- SnSSe (space group Ima2): r2SCAN+D3(BJ) electron band mass 0.61 mₑ
- manganese cobalt aluminum germanide Mn2Co4AlGe (space group P4/mmm), +3% strain applied along the [001] axis: MVS computed E_gap 0.00 eV